Task: estimate the LDA result for antifluorite K2O (space group No. 225) (uniaxial strain ε = +1.6% along [111]).
Answer: ΔE vs. the undeformed cell 0.405 meV per atom and tension-positive uniaxial stress 0.479 GPa

Q: What does PET-OMat-S (machine-learned potential) give for HgZn2S2Se (space group No. 156)?
A: The bulk modulus B is 57 GPa.

Task: estimate the GGA-PBEsol result for Pb2NbZrO6 (space group P4/mmm).
Answer: electronic DOS in a window of about ±0.2 eV centered on the Fermi energy 0.372 states/eV per atom

Q: What does GGA-PBEsol give for Sn3Si5 (space group No. 215) (constrained to the Si5Ge3 lattice)?
A: The calculated smallest direct gap is 0.282 eV.

Q: What does GGA-PBEsol give for Li4PCl (space group R-3m) (+2% biaxial strain in the (0001) plane)?
A: The electron effective mass m* is 0.31 m₀.

Q: What does GGA-PBE give for In7As3PSb3 (space group No. 1)?
A: The density is 5.300 g/cm³, the mean NN distance is 2.692 angstrom, the lattice parameter a is 7.761 angstrom, the unit cell dimension b is 7.766 angstrom, the cell parameter along the c axis is 7.775 angstrom and the average In-site bond length (4 nearest neighbors) is 2.750 angstrom.

Task: estimate the GGA-PBEsol result for MnCoPtNi (space group No. 47).
Answer: cell volume per atom 11.9 Å^3/atom

Task: estimate the GGA-PBE result for ScInYN3 (space group No. 164).
Answer: harmonic mean of the directional hole effective masses 0.427 m₀

Task: estimate the MACE-MPA-0 (machine-learned potential) result for orthorhombic LaScO3 (uniaxial strain ε = +1.5% along [100]).
Answer: lowest optical phonon frequency at Γ (imaginary shown as negative) 88.09 cm-1

Q: What does LDA give for a 2D sheet of CrSbS3 (remark: doubtful)?
A: The electron work function is 5.24 eV.

Q: What does LDA give for Y2Ag2MgSn (space group P3m1)?
A: The electronic DOS in a window of about ±0.2 eV centered on the Fermi energy is 0.865 states/eV per atom.

Q: What does r²SCAN give for ZrV5CN5 (space group No. 156) (biaxial ε_∥ = +1%, (0001) plane)?
A: The lattice parameter a is 2.876 angstrom, the cell parameter along the c axis is 15.61 angstrom, the density is 6.355 g/cm³, the mean NN distance is 2.077 angstrom, the smallest first-neighbour distance of nitrogen is 2.048 angstrom and the distance from nitrogen to the furthest atom in its first coordination sphere is 2.491 angstrom.